When Mn migration by the vacancy mechanism in NbC [Fm-3m] (on C's site, paired with a vacancy of C) is calculated with r2SCAN, the net atomic charge of Mn from Bader analysis, lowest-energy state is -0.11 e, the m_Mn, lowest-energy state is 0.94 μB, the ground-state relaxation volume is 10.7 Å^3, the shortest Mn–C interatomic distance in the most stable configuration is 2.14 angstrom and the shortest Mn–Nb interatomic distance in the most stable configuration is 2.23 angstrom.
We ran r2SCAN on Mn on Zr's site in ZrB2 [P6/mmm] and found that its net Bader charge of manganese is 1.01 e, its Mn magnetic moment is 3.74 μB, its relaxation volume is -3.2 Å^3, its d_min(Mn-B) is 2.53 angstrom and its d_min(Mn-Zr) is 3.14 angstrom.
We ran r2SCAN on Mn migration by the vacancy mechanism in TaB2 [P6/mmm] (on Ta's site, paired with a vacancy of Ta) and found that its net atomic charge of Mn from Bader analysis, lowest-energy state is 1.05 e, its m_Mn, lowest-energy state is 3.54 μB, its ground-state relaxation volume is -5.7 Å^3, its shortest Mn–B interatomic distance in the most stable configuration is 2.41 angstrom and its shortest Mn–Ta interatomic distance in the most stable configuration is 3.09 angstrom.
When Mn diffusing interstitially in cubic niobium (Nb) [Im-3m] is calculated with r2SCAN, the QTAIM (Bader) net atomic charge of Mn at the saddle point is -0.88 e, the m_Mn at the TS is 1.02 μB, the V_rel (saddle point) is 17.6 Å^3 and the shortest Mn–Nb separation in the transition-state geometry is 2.12 angstrom.